Computed values

At the r2SCAN+rVV10 level, PbHgBr2I2 in C2/m (remark: doubtful) shows a m_h* (harmonic average over directions) of 0.692 m_e.

At the r2SCAN level, BeCd4S5 in I-4m2, No. 119 shows a m_h* (harmonic average over directions) of 0.405 m_e.

At the r2SCAN level, Zn2CdHgS4 in P-42m shows a m_h* (harmonic average over directions) of 0.320 m_e, a Γ-point frequency of the computational cell's topmost phonon branch of 305.6 cm⁻¹ and an excess enthalpy over a mechanical mixture of P-43m Cd3HgS4 and P-43m Zn3HgS4 of 5.535 meV atom⁻¹.

According to TPSS, GaTlK2Se6 in Cm, No. 8 has a m_h* (harmonic average over directions) of 0.374 m_e.

According to r2SCAN+D3(BJ), RbKSb2F8 in C2 (remark: doubtful) has a m_h* (harmonic average over directions) of 4.756 m_e.

At the PBEsol level, BeNa2GeSe4 in I-4, No. 82 shows a m_h* (harmonic average over directions) of 0.468 m_e.

According to PBEsol, Fr2KAsH2F4 in I4/mmm has a m_h* (harmonic average over directions) of 0.822 m_e, a G_VRH of 15.47 GPa, a VRH-averaged elastic modulus E of 39.38 GPa, a C11 of 53.80 GPa and a C12 of 27.78 GPa.

At the vdW-DF3-opt2 level, Ag2BeI4 in I-42m, No. 121 shows a m_h* (harmonic average over directions) of 0.529 m_e.

At the optPBE-vdW level, BeZnSn2N4 in I-4 shows a m_h* (harmonic average over directions) of 0.208 m_e.

According to r2SCAN+D3(BJ), Al2S2BrI in Pmm2, No. 25 (remark: doubtful) has a m_h* (harmonic average over directions) of 0.485 m_e.

At the MVS level, InLaNa2Te4 in P2/m, No. 10 shows a m_h* (harmonic average over directions) of 0.478 m_e.

According to PBEsol, MgCs2SiS4 in I-42m, No. 121 has a m_h* (harmonic average over directions) of 1.512 m_e, a G_VRH of 11.72 GPa, a VRH-averaged elastic modulus E of 30.58 GPa, a C11 of 45.86 GPa and a C12 of 10.81 GPa.

At the PBEsol level, K2TaBiO6 in Fm-3m (remark: doubtful) shows a m_h* (harmonic average over directions) of 1.394 m_e.

At the LDA level, AlNbO4 in P2/c (remark: doubtful) shows a m_h* (harmonic average over directions) of 2.015 m_e.

According to LDA, NbInMg2O6 in R3, No. 146 has a m_h* (harmonic average over directions) of 1.775 m_e.

At the PBEsol level, Zn2Hg2CaSe5 in I-4m2, No. 119 shows a m_h* (harmonic average over directions) of 0.520 m_e.

According to PBEsol, Al3Zn3SbAs2Se3 in Cm, No. 8 has a m_h* (harmonic average over directions) of 0.232 m_e, a G_VRH of 31.97 GPa, a VRH-averaged elastic modulus E of 82.10 GPa, a Γ-point frequency of the computational cell's topmost phonon branch of 363.4 cm⁻¹, an excess enthalpy over a mechanical mixture of R3m ZnAlAsSe and R3m ZnAlSbSe of 1.197 meV atom⁻¹ and a polycrystalline Poisson's ratio ν (Hill average) of 0.284.

According to r2SCAN, Li2ZnGeTe2Se2 in P1 has a m_h* (harmonic average over directions) of 0.408 m_e.

At the PBEsol level, SnThLi2Se4 in P2/m, No. 10 (remark: doubtful) shows a m_h* (harmonic average over directions) of 0.291 m_e.

At the SCAN+rVV10 level, Zn2SnTl2Te4 in C2/m, No. 12 shows a m_h* (harmonic average over directions) of 0.322 m_e.

At the rSCAN level, Pb3S2Br2 in C2/m shows a m_h* (harmonic average over directions) of 0.389 m_e.

At the HSE06 level, GaBa2SbO6 in Fm-3m, No. 225 (remark: doubtful) shows a m_h* (harmonic average over directions) of 1.012 m_e.

According to r2SCAN, In2Al3As5 in Imm2, No. 44 has a m_h* (harmonic average over directions) of 0.210 m_e.

At the HISS+SOC level, Lu4S4TeSe in C2/m, No. 12 (remark: doubtful) shows a m_h* (harmonic average over directions) of 0.708 m_e.